| Formula | Space group | System | Method | Result |
|---|---|---|---|---|
| trigonal AcScTeO6 | No. 149 | uniaxially strained by +2% along [0001] | MACE-MPA-0+D3(BJ) (machine-learned potential) | average volume per atom 14.8 Å³ per atom |
| cubic Y2AuAg | No. 225 | - | r2SCAN meta-GGA | DOS within ~0.2 eV of EF 0.554 states/eV per atom; mean magnitude of the group velocity on the Fermi surface 4.972 10⁵ m/s; polarization-averaged intraband plasma energy 4.477 eV; ρ × λ (directional average) 14.84 10⁻¹⁶ Ω m² |